When a 5-atom rhenium nucleus on clean WC(0001) (W-terminated) (unreacted with the surface) is calculated with r2SCAN+rVV10 (remark: this method missed its lab check), the heaped or upright minus flat-lying energy difference is 1.13 eV. When W_6/Gr (unreacted with the surface) is calculated with DFT-PBEsol (remark: the same calculation in r2SCAN+rVV10 missed its lab check), the heaped or upright minus flat-lying energy difference is -3.52 eV. We ran r2SCAN+rVV10 on a 5-atom Au cluster on monolayer MoTe2 (unreacted with the surface) (remark: this method missed its lab check; the program warned about an electronic state; the flat form isn't level) and found that its heaped or upright minus flat-lying energy difference is 0.09 eV. We ran r2SCAN+rVV10 on a 5-atom Mn cluster on Cu(100) (unreacted with the surface) (remark: this method missed its lab check) and found that its heaped or upright minus flat-lying energy difference is 0.84 eV. We ran rev-vdW-DF2 on a cluster of 3 Mg atoms on α-cristobalite SiO₂(101) with 4.9 surface F per nm² (unreacted with the surface) (remark: the same calculation in r2SCAN+rVV10 missed its lab check; the flat form isn't level) and found that its heaped or upright minus flat-lying energy difference is 0.07 eV. When Ta_5 cluster on monolayer MoSe₂ (unreacted with the surface) is calculated with DFT-PBEsol (remark: the same calculation in r2SCAN+rVV10 missed its lab check; a larger cell may hold a lower, longer shape; rests on an intact structure that is metastable against reacting with the surface; the flat form isn't level), the heaped or upright minus flat-lying energy difference is -1.93 eV. When Zn_6 on clean TaC(100) (unreacted with the surface) is calculated with RPBE (remark: the same calculation in r2SCAN+rVV10 missed its lab check; a larger cell may hold a lower, longer shape), the heaped or upright minus flat-lying energy difference is 0.15 eV.